Calculated properties

## β-trisilicon tetranitride, titanium interstitial defect (Tiᵢ), charge 0, spin 1, about Ci symmetry, nucleus: Si with 4 N at 1.72 to 1.76 Å, 2.8 Å from the atom with the most spin, mean of 2 alike
DD-PBE0 on HSE06 geometries results
remark: this charge is never the stable one; the isotropic part lacks core polarization
²⁹Si a_iso: 3.93 MHz
²⁹Si anisotropic hyperfine parameter b (with A∥ = a + 2b): -1.10 MHz

## the gas-phase silylation MoO2Br2 + SiH4 → MoO2(SiH3)Br + HBr
ωB97M-V//ωB97X-D3(BJ) results
remark: not checked against measurements
enthalpy of the singlet transition state relative to the separated reactants at 298 K: 163.8 kJ mol⁻¹

## solution reaction HF + Si(OH)₃(OHf(OH)₃) → Si(OH)₄ + HfF(OH)₃ (solvent: water), purely implicit solvation in pure water, undissociated molecules at 1 M
LC-ωPBE-D3(BJ)/SMD//B3LYP-D4 results
remark: checked against only a few measurements; the continuum hydrates HF too weakly
ΔG of reaction (25 °C): -40.0 kJ mol⁻¹

## Ge(110), with one H on each top Ge atom, etch step (*Ge)(*GeH)2GeH + H2O(g) + H2O(g) → (*GeH)2GeH(OH) + *GeH + H2O(g) (H2O breaking the Ge-Ge back bond, with a second H2O as the proton's relay), 1.36 nm² cell
r²SCAN+rVV10 results
remark: its k-points omit Γ, so the gap may be too wide
highest occupied level of the slab relative to the vacuum level before reaction: -4.97 eV
lowest unoccupied level of the slab relative to the vacuum level before reaction: -2.84 eV
highest occupied eigenvalue of the reacted slab, referenced to the vacuum level, with no gas-phase products present: -4.84 eV
slab LUMO energy vs. vacuum after reaction, with any gas-phase product removed: -2.70 eV

## Ru(0001) (clean surface), reaction HfCl4 → HfCl3* + Cl* at a full inhibitor layer of N,N-dimethylaniline (bound by PhNMe2 → C8H10N* + ½ H2; 1.9 per nm²), cell footprint 1.57 nm², gas pressure set to 10 Pa
transition-state theory on r²SCAN+rVV10 results
remark: not checked against measurements; from a constrained structure, not a true saddle; the inhibitors move aside, over an unknown barrier; the product can fall back, so it assumes a further step that takes 1 s; the top may be a constrained point on the way into the layer; with estimated vibrations
log10 of the net turnover frequency in s⁻¹ at 150 °C, neglecting competing reactions: -13.1
log10 of the net turnover frequency in s⁻¹ at 250 °C, neglecting competing reactions: -13.1
log10 of the net turnover frequency in s⁻¹ at 350 °C, neglecting competing reactions: -13.1

## F on O's site in amorphous In-Ga oxide (In:Ga = 3:1), at an O site originally bonded to In at 2.14 Å, In at 2.19 Å, In at 2.28 Å
HSE06 (relaxed in HSE06) results
remark: a learned potential made the glass; not checked against measurements; one site in one model
energy of the oxygen vacancy filling reaction with half a molecule of F₂ (defect charge 0 unfilled and +1 filled, Fermi level at the conduction band minimum, negative if favoured): -4.84 eV
energy of the oxygen vacancy filling reaction with half a molecule of F₂ (defect charge +2 unfilled and +1 filled, Fermi level at the conduction band minimum, negative if favoured): -4.59 eV

## atomic N adlayer on Ni/Si-terminated NiSi(111), supercell area of 1.16 nm²
rev-vdW-DF2 results
remark: the surface itself rearranges; at best metastable in rev-vdW-DF2; lies above a mixture of thinner and denser layers in rev-vdW-DF2; may be far too high, as forms that rebuild the surface were set aside
work function at a coverage of 13.0 per nm²: 5.28 eV
adsorbate Bader charge, averaged over the adlayer, at 13.0 adsorbates/nm²: -2.04 e

## rutile (110) TiO₂/ZrO₂ SL, 3 and 1 cation planes in turn, stress-free, space group P1, the ideal rutile cell's axes a ≤ b
LDA results
remark: not checked against measurements; the rutile cell can't hold a distortion that may lower it; functionals give different space groups; the cell is polar, so this may be a frozen ferroelectric's response; undoped rutile TiO2 comes out much too soft
ionic polarisation using formal charges: 5.8 μC/cm²

## S-Al₂CuMg, (001) single crystal, in-plane transport perpendicular to [100], fully diffuse surface scattering (p = 0)
r²SCAN + a Boltzmann size-effect model results
remark: not checked against measurements; its bulk resistivity comes from a calculation that missed its lab check
resistivity at 295 K for a film thickness of 5 nm: 20.9 micro-ohm cm
resistivity at 295 K for a film thickness of 10 nm: 15.4 micro-ohm cm
resistivity at 295 K for a film thickness of 20 nm: 12.1 micro-ohm cm

## the reaction CH3C* → CH3* + C* on Hf/N-terminated HfN(100)
harmonic transition-state theory on optB88-vdW//rev-vdW-DF2 results
remark: the same calculation in rev-vdW-DF2 missed its lab check on barriers; the program warned about an electronic state
200 °C forward rate constant, log10(k/s⁻¹): 0.0
300 °C forward rate constant, log10(k/s⁻¹): 2.3
400 °C forward rate constant, log10(k/s⁻¹): 4.0
300 °C reverse rate constant per site at unit coverages, log10(k/s⁻¹): -2.0

## reaction Mo(C6H6)* + O* → Mo(cyclo[CCHCHCHCHCH])* + OH* on Mo(321)
harmonic transition-state theory on rev-vdW-DF2 results
remark: this method missed its lab check on barriers; the barrier may be far too high, as the path may not begin at the reactant's lowest pose
log10 of the forward rate constant in site⁻¹ s⁻¹ at 200 °C and unit coverages: -2.7
log10 of the forward rate constant in site⁻¹ s⁻¹ at 300 °C and unit coverages: 0.1
log10 of the forward rate constant in site⁻¹ s⁻¹ at 400 °C and unit coverages: 2.0
300 °C reverse rate constant per site at unit coverages, log10(k/s⁻¹): 3.4

## polar o-phase (Pca21) ZrO₂ (100) film with 2 layers of metal ions and vacuum on both sides, polar axis: c, adsorbates: none
r²SCAN on r²SCAN+rVV10 geometries results
remark: not checked against measurements; the film left that phase as it relaxed, and what it became depends on the search
slab energy in excess of the bulk crystal divided by the total area of both surfaces: 1.328 J/m^2
energy above the bulk monoclinic (P21/c) polymorph: 1116.4 meV per cation
absolute difference in E_vac between the top and bottom surfaces: 0.00 eV

## (2×1)-reconstructed Si(100) surface with one Si–NH₂ and one Si–H per dimer, all Si–NH₂ on the same side of the row, surface N atom (bonded to 3 H and Si; donating an H bond to Br, donating an H bond to N; level with the adsorbate-free surface's top heavy atom) beside reacted HBr (split into Br (with no bond to the surface) and H (on N)), surface coverage 0.85 nm⁻²
r²SCAN+rVV10 results
remark: other products may be lower
length of the shortest nitrogen–hydrogen bond: 1.02 Å
length of the longest nitrogen–hydrogen bond: 1.07 Å
N–Si bond length: 1.87 Å
H···N distance of the donated hydrogen bond: 2.16 Å
H···Br distance of the donated hydrogen bond: 2.07 Å

## amorphous InZnO_x (In/Zn = 1/3), Zn atom (bonded to 4 O and 1 H; to 5 O without the defect; 1.73 Å from the defect) at an O vacancy holding two H (charge +2; as one H on metal and a hydroxyl; the missing O was bonded to 2 In and 2 Zn; nearest metals Zn at 1.8 Å, Zn at 2.3 Å, In at 2.5 Å, In at 2.6 Å and Zn at 2.8 Å)
r2SCAN results
remark: such values missed their lab check; a learned potential made the glass
zinc-67 quadrupolar coupling C_Q: 14.8 MHz
quadrupolar asymmetry parameter ηQ: 0.44

## elemental rhodium (Fm3̄m), free-standing (111) slab, 1.1 nm thick,, 5 layers of atoms, upper face decorated with ordered oxygen adatoms at an areal density of 8 nm⁻²
r2SCAN results
remark: magnetic here, unlike the bulk, perhaps spuriously; functionals differ widely on its moments
DOS(EF) normalised by the number of atoms in the conductor: 1.22 states/(eV atom)

## ordered Hf₀.₅Zr₀.₅O₂ (Pc), oxygen self-interstitial (Oᵢ), polar orthorhombic phase, Hf and Zr in alternate (001) planes, charge -1, spin 1/2, about C1 symmetry, nucleus: O with 2 Hf at 2.06 to 2.15 Å and 1 Zr at 2.09 Å, 2.51 Å from the atom with the most spin
r²SCAN on HSE06 geometries results
remark: this charge is never the stable one
¹⁷O quadrupole coupling constant: 1.69 MHz
spin-up minus spin-down electron count in the atom's Voronoi cell: 0.030 electrons

## unimolecular decomposition of C₂F₅CN(g) to CF₃CFCN(g) and F(g), parent molecule: pentafluoropropionitrile
ωB97M-V//ωB97X-D3(BJ) results
remark: not checked against measurements
bond dissociation energy at 0 K: 4.54 eV

## Σ43 (761)[-111] symmetric tilt grain boundary in fcc Cu
RPBE results
remark: the same calculation in r2SCAN missed its lab check
specific grain boundary energy: 0.591 J/m^2

## vacant O site in amorphous In₂O₃, realization no. 4 of the 180-atom cell, electron chemical potential at the CBM, atomic reference ½O₂
HISS results
remark: a learned potential made the glass; not checked against measurements; corrected for the glass's own relaxation
E_form (q = 0, most stable site): 2.80 eV

## O-deficient site (V_O) with added N close to the a-Al₂O₃/a-InGaZnO₄ interface, z = 6.4 Å into amorphous InGaZnO₄, with z = 0 at interface 1
HSE06 results
remark: one site in one model; its depth differs with its charge
net spin moment, q = +1: 0.00 μ_B
closest-neighbor bond length of the N atom, to O, charge state +1: 1.45 Å
IAO charge on the nitrogen atom (q = +1): -0.68 e

## a-TiO₂ with a surface OH coverage of 4.1 per nm², MoO2Br2 adsorbed, surface cell area 1.46 nm²
optB88-vdW//r²SCAN+rVV10 results
remark: not checked against measurements; one patch of a glass that a learned potential made
adsorption energy for molecular (undissociated) adsorption, negative if favorable: -1.20 eV

## an isolated pair of neutral N atoms, lowest electronic state found, spin-unrestricted
scalar-relativistic LDA results
remark: unlike r2SCAN's
N↑ − N↓ at 0.05 Å separation: 0.00
N↑ − N↓ at 0.25 Å separation: 0.00
N↑ − N↓ at 0.3 Å separation: 0.00

## a-SiO₂ with a surface OH coverage of 4.1 per nm², reaction O-[C5H13O2Si]* + Ru(EtCp)(dmpd) → O-Ru(EtCp)* + [C5H13O2Si]dmpd (Ru(EtCp)(dmpd) = (2,4-dimethylpentadienyl)(ethylcyclopentadienyl)ruthenium) at a full inhibitor layer of trimethoxy(propyl)silane (bound by Si(nPr)(OMe)3 + H* → SiC5H13O2* + CH4O; 2.8 per nm²), cell footprint 1.45 nm², gas pressure set to 10 Pa
transition-state theory on optB88-vdW//r²SCAN+rVV10 results
remark: not checked against measurements; a structure isn't fully relaxed; from a constrained structure, not a true saddle; one patch of a glass that a learned potential made; the final products' energy is unknown; the slab has a lower form; with estimated vibrations
log10 of the net turnover frequency in s⁻¹ at 150 °C, neglecting competing reactions: -56.8
log10 of the net turnover frequency in s⁻¹ at 250 °C, neglecting competing reactions: -46.2
log10 of the net turnover frequency in s⁻¹ at 350 °C, neglecting competing reactions: -39.1

## hydroxylated rutile SnO₂(110) with 4.7 terminal OH and 4.7 bridging OH per nm², with MoO₂Cl₂ adsorbed, 0.78 intact molecules per nm²
ωB97M-V//r²SCAN+rVV10 results
remark: not checked against measurements; depends on the slab's thickness
adsorption energy (negative if bound): -1.05 eV

## Zr₃As₂ (Pnma), crystal structure from r²SCAN, cell edges b, c, a in order of increasing length
r²SCAN+SOC results
Sharvin conductance per unit area through the (111) plane: 0.211 ×10¹⁵ S/m²

## non-defect O atom near the interface of a-In₃GaZn₂O₈ with an a-Al₂O₃ overlayer, 1.4 Å into the amorphous In3GaZn2O8 from interface 2, total charge +1, reaction: O-H → H on another O, sought towards the channel's middle
r²SCAN + harmonic transition-state theory results
remark: one path at one site in one model; only H's modes are counted; no tunnelling; not checked against measurements
forward kinetic isotope effect, kH/kD, at 125 °C: 3.7
forward kinetic isotope effect, kH/kD, at 400 °C: 2.4
kH/kD for the reverse reaction at 125 °C: 3.6
kH/kD for the reverse reaction at 400 °C: 2.3

## gas-phase dissociation BCl3(thf) → BCl3 + THF, thf: tetrahydrofuran
ωB97M-V//ωB97X-D3(BJ) results
remark: not checked against measurements
bond dissociation energy at 0 K: 0.78 eV

## amorphous InGaZnO_x (In/Ga/Zn molar ratio 3/1/2), In atom (bonded to 6 O at 2.13 to 2.56 Å), defect-free, melt-quenched sample 3
r2SCAN results
remark: such values missed their lab check, which had only other elements; a learned potential made the glass
indium-115 quadrupolar coupling C_Q: 185 MHz
quadrupolar asymmetry parameter ηQ: 0.29

## a-InGaZnO₄ at a low density of 4.75 g/cm³, Zn atom (bonded to 4 O; 2.47 Å from the defect) at interstitial H (charge +1; as a hydroxyl; nearest metals Zn at 2.5 Å, Ga at 2.6 Å, Zn at 2.6 Å, In at 2.6 Å and In at 2.8 Å)
LAK on r²SCAN geometries results
remark: such values missed their lab check; a learned potential made the glass
zinc-67 quadrupolar coupling C_Q: 27.0 MHz

## a Si dangling bond (backed by two N and one O) with added OH near the interface of Si2N2O on Si(001), 3.5 Å into the amorphous Si2N2O from interface 1
r2SCAN results
remark: one site in one model; shallow levels aren't counted; a lower structure may be missing
Fermi-level-independent charge state within the band gap of Si: 0.00 e

## perovskite phase of CaZrO₃, (110)-oriented film under +2% biaxial strain, Pnma phase, pseudocubic axes with a ≤ b
PBEsol results
remark: not checked against measurements
cell parameter a: 3.982 Å
lattice constant b: 3.982 Å
cell parameter along the c axis: 4.071 Å
volume per f.u.: 64.50 Å³
mean interoctahedral B–X–B bond angle: 145.2 °
maximum deviation of the cell angles from 90°: 2.6 °

## the product complex of the gas-phase silylation SnCl2 + SiH4 → Sn(SiH3)Cl + HCl, singlet
r²SCAN-D4//ωB97X-D3(BJ) results
remark: not checked against measurements
ΔH_298 with respect to the isolated reactants: 105.7 kJ mol⁻¹